Computed values

compound, symmetry, system, theory, mean screening shift of C 1s [eV]
LiBe3AlC2H2, P63mc, element: C, r2SCAN, -0.10